Computed values

With HSE06 ΔSCF on r²SCAN+rVV10 geometries, we obtain for an I atom (bonded to Ge of the surface) of reacted SiH2I2 (split into ClH2ISi (with Cl from the slab, with no bond to the surface) and I (on Ge)) on Si0.5Ge0.5(100)-(2×1), with one Cl on each dimer atom (coverage 0.82 per nm²) (remark: not checked against measurements; one random arrangement of the alloy; other products may be lower) an I 3d5/2 core-level shift (CLS) from the line of I bound to Si in gas-phase SiH2I2 of -1.65 eV.

Calculations on an I atom (in I3Ti; bonded to Ti; one of 3 alike) of reacted TiI4 (split into ClI3Ti (with Cl from the slab, with no bond to the surface) and I (on Si)) on Si(100)-(2×1) with the dangling bond of every dimer atom saturated by one Cl (coverage 0.85 per nm²) with r²SCAN ΔSCF on r²SCAN+rVV10 geometries (remark: not checked against measurements; other products may be lower; less sure, as electrons probably drifted into a level that the hole pulls down) yield a core-level I 3d5/2 binding-energy shift (relative to I bonded to Ti in gaseous titanium tetraiodide) of -0.73 eV and a final-state (screening) part of the I 3d5/2 shift (relative to I bonded to Ti in gaseous titanium tetraiodide) of -0.90 eV.